DFT results

hexagonal Hf₅Sn₄ (No. 193), neutral Sn-on-Hf antisite (14-fold site), Hf-rich limit, 36-atom supercell by DFT (r2SCAN) → formation energy 3.03 eV
rhombohedral ZnMoF₆ (112̄0) surface (No. 148), slab thickness = 13.0 Å by GAM (remark: doubtful: it includes the strain energy of another functional's geometry) → surface energy 0.57 J/m²
rhombohedral Cd₆HgS₃Te₄ (No. 160), neutral missing S atom (site 3 of 3), calculated in a cell of 42 atoms by DFT (r2SCAN) → calculated widest gap near the Fermi level 0.223 eV, calculated gap between filled and empty levels 0.223 eV
rhombohedral Ti₃Si₅C₈ (No. 160) by DFT (LDA) → calculated widest gap near the Fermi level 0.856 eV, calculated gap between filled and empty levels 0.856 eV